Calculated properties

formula  symmetry  functional  result
Ag1 Ga14 Mg1  P4/mmm  r²SCAN  minimum silver–gallium bond distance d_min 2.91 Å; NN Ga–Ga separation 2.91 Å; minimum magnesium–gallium bond distance d_min 2.93 Å
B6 K1 O12 Ra1 Y1  R3  r²SCAN  minimum boron–oxygen bond distance d_min 1.32 Å; minimum yttrium–oxygen bond distance d_min 2.26 Å; minimum radium–oxygen bond distance d_min 2.88 Å; minimum potassium–oxygen bond distance d_min 2.97 Å
C13H12Cl2O5  P2_1  r2SCAN+rVV10  minimum hydrogen–oxygen bond distance d_min 0.97 Å; minimum carbon–hydrogen bond distance d_min 1.08 Å; minimum carbon–oxygen bond distance d_min 1.23 Å; NN C–C separation 1.34 Å; minimum carbon–chlorine bond distance d_min 1.78 Å
As1 Ba1 Bi1 Pt1  Cmcm  r2SCAN+rVV10  minimum platinum–arsenic bond distance d_min 2.56 Å; minimum platinum–bismuth bond distance d_min 2.83 Å; minimum barium–platinum bond distance d_min 3.39 Å
Sc3Cu4Ge2Si2  Immm  r²SCAN  minimum copper–silicon bond distance d_min 2.40 Å; minimum copper–germanium bond distance d_min 2.44 Å; minimum scandium–germanium bond distance d_min 2.79 Å; minimum scandium–silicon bond distance d_min 2.85 Å
As2 Ca1 Y2  P4/mbm  r²SCAN  minimum yttrium–arsenic bond distance d_min 2.93 Å; minimum calcium–arsenic bond distance d_min 2.98 Å
Ca1 Ga1 Sr3  P4_2/mnm  r²SCAN  NN Ga–Ga separation 2.60 Å; minimum calcium–gallium bond distance d_min 3.27 Å; minimum strontium–gallium bond distance d_min 3.41 Å
HgTiVI6  P312  r2SCAN+U+rVV10  minimum titanium–iodine bond distance d_min 2.77 Å; minimum vanadium–iodine bond distance d_min 2.83 Å; minimum mercury–iodine bond distance d_min 3.53 Å
Cs1 F5 H4  I4_1/a  r²SCAN  minimum hydrogen–fluorine bond distance d_min 0.97 Å; minimum cesium–fluorine bond distance d_min 3.06 Å
C7H19CoN12  P-1  r2SCAN+rVV10  minimum nitrogen–hydrogen bond distance d_min 1.02 Å; minimum carbon–hydrogen bond distance d_min 1.09 Å; NN N–N separation 1.15 Å; minimum carbon–nitrogen bond distance d_min 1.47 Å; minimum cobalt–nitrogen bond distance d_min 1.94 Å
Ga1 Sb2 Ti3 Zr3  P-62m  r²SCAN  minimum titanium–gallium bond distance d_min 2.59 Å; minimum titanium–antimony bond distance d_min 2.86 Å; minimum zirconium–gallium bond distance d_min 2.89 Å
Ba5Mg2In  Pbam  r²SCAN  minimum barium–indium bond distance d_min 3.49 Å; minimum barium–magnesium bond distance d_min 3.74 Å
Mg1 O12 P3 Ti2  R-3c  r2SCAN+U  minimum phosphorus–oxygen bond distance d_min 1.53 Å; minimum titanium–oxygen bond distance d_min 1.91 Å; minimum magnesium–oxygen bond distance d_min 2.15 Å
Bi1 Ti1 Zr1  I4/mmm  r²SCAN  NN Ti–Ti separation 2.90 Å; minimum titanium–bismuth bond distance d_min 2.93 Å; minimum zirconium–bismuth bond distance d_min 2.98 Å
K7Ag3O8  P1  r²SCAN  minimum silver–oxygen bond distance d_min 1.97 Å; minimum potassium–oxygen bond distance d_min 2.49 Å
Cd1 O8 P2 Pt1  C2/m  r²SCAN  minimum phosphorus–oxygen bond distance d_min 1.50 Å; minimum platinum–oxygen bond distance d_min 1.98 Å; minimum cadmium–oxygen bond distance d_min 2.20 Å
Ca1 Sr2  Cm  r²SCAN  NN Ca–Ca separation 4.06 Å; minimum strontium–calcium bond distance d_min 4.11 Å; NN Sr–Sr separation 4.15 Å
Ge2 La1 Pt1 Rh1  P4/nmm  r²SCAN  minimum rhodium–germanium bond distance d_min 2.50 Å; minimum platinum–germanium bond distance d_min 2.53 Å; minimum lanthanum–platinum bond distance d_min 3.28 Å
Al4 Cu7 Mn1  P-1  r²SCAN  minimum copper–aluminum bond distance d_min 2.47 Å; NN Cu–Cu separation 2.54 Å; minimum manganese–copper bond distance d_min 2.57 Å
MnVO(PO4)  P-1  r2SCAN+U  minimum phosphorus–oxygen bond distance d_min 1.53 Å; minimum vanadium–oxygen bond distance d_min 1.94 Å; minimum manganese–oxygen bond distance d_min 2.04 Å
Cr1 O6 Sb1 Sr2  Fm-3m  r2SCAN+U  minimum antimony–oxygen bond distance d_min 1.96 Å; minimum chromium–oxygen bond distance d_min 1.98 Å; minimum strontium–oxygen bond distance d_min 2.79 Å
Nb2 Ru3 Zr1  P4/mmm  r²SCAN  minimum niobium–ruthenium bond distance d_min 2.73 Å; minimum zirconium–ruthenium bond distance d_min 2.83 Å
hexagonal Th2Co7  -  r²SCAN  NN Co–Co separation 2.44 Å; minimum thorium–cobalt bond distance d_min 2.84 Å
La6 Ni1 Sn2  Fm-3m  r²SCAN  minimum lanthanum–nickel bond distance d_min 2.66 Å; minimum lanthanum–tin bond distance d_min 3.67 Å